Computed values

## Σ41 (910)[001] symmetric tilt grain boundary in bcc Ta
r2SCAN results
remark: a lower structure may exist
radius of the largest sphere that contains no nucleus: 2.42 Å

## (211) twin boundary in rutile SnO2
r2SCAN results
radius of the largest sphere that contains no nucleus: 2.08 Å

## antiphase boundary on (0 1 1) with displacement vector 1/2[1 0 0] in fluorite PtAl2
r2SCAN results
largest Voronoi-vertex distance to the nearest nucleus: 2.57 Å

## (21$\bar{3}$1) twin plane in WC-type WC
r2SCAN results
radius of the largest sphere that contains no nucleus: 2.11 Å

## Σ3 (77$\bar{8}$)/($\bar{1}$$\bar{1}$4) [1$\bar{1}$0] asymmetric tilt GB in bcc Mo
r2SCAN results
radius of the largest sphere that contains no nucleus: 2.08 Å

## Σ55 (9-52)[11-2] symmetric tilt grain boundary in bcc Nb
r2SCAN results
radius of the largest sphere that contains no nucleus: 2.10 Å

## (31$\bar{4}$4) twin boundary in hcp Re
r2SCAN results
remark: may depend on the cell's size
radius of the largest sphere that contains no nucleus: 2.04 Å

## Σ19 (532)[-111] symmetric tilt grain boundary in rock-salt TiN
r2SCAN results
radius of the largest sphere that contains no nucleus: 1.99 Å

## asymmetric 40.5° grain boundary (5 -14 3)/(-5 -13 6) (Σ23) in CsCl-type ScAl
r2SCAN results
remark: may depend on the cell's size
largest Voronoi-vertex distance to the nearest nucleus: 2.27 Å

## Σ13 (001) twist grain boundary in fcc Cu
r2SCAN results
radius of the largest sphere that contains no nucleus: 1.90 Å

## Σ73 (830)[001] symmetric tilt grain boundary in fcc Rh
r2SCAN results
radius of the largest sphere that contains no nucleus: 2.17 Å

## asymmetric 35.4° grain boundary (1 -4 1)/(-11 -4 5) (Σ27) in fluorite CoSi2
r2SCAN results
remark: may depend on the cell's size
largest Voronoi-vertex distance to the nearest nucleus: 2.43 Å